Simulation summary

amorphous HfO2 with 6.7 OH per nm², H2O adsorbed on a full inhibitor layer of trimethoxy(phenyl)silane (bound by SiPh(OMe)3 + H* → SiC8H11O2* + CH4O; 2.5 per nm²), 1.19 nm² cell by rev-vdW-DF2//r2SCAN+rVV10 (remark: r2SCAN+rVV10 missed its lab check on layers' densities and losses; one patch of a glass that a learned potential made) => adsorption energy for molecular (undissociated) adsorption, negative if favourable -0.59 eV
bare Cu(111), (ethylcyclopentadienyl)(pyrrolyl)ruthenium adsorbed on a full inhibitor layer of aniline (bound by aniline → C6H6N* + ½ H2; 5.4 per nm²), less one molecule per cell,, 1.48 nm² cell by r2SCAN+rVV10 (remark: not checked against measurements) => adsorption energy for molecular (undissociated) adsorption, negative if favourable -0.60 eV
bare TiN(100) slab, (ethylcyclopentadienyl)(pyrrolyl)ruthenium adsorbed, 1.16 nm² cell by RPBE//r2SCAN+rVV10 (remark: not checked against measurements; a lower, reacted state exists) => adsorption energy for molecular (undissociated) adsorption, negative if favourable 0.12 eV
Si(100)-(2×1) with one Si–NH2 and one Si–H per dimer and all Si–NH2 sites along the same edge of the row, MoCl5 adsorbed on a full inhibitor layer of butanethiol (bound by BuSH + NH2* → C4H9S* + NH3; 3.4 per nm²), less one molecule per cell,, 1.18 nm² cell by optB88-vdW//r2SCAN+rVV10 (remark: not checked against measurements) => adsorption energy for molecular (undissociated) adsorption, negative if favourable -1.39 eV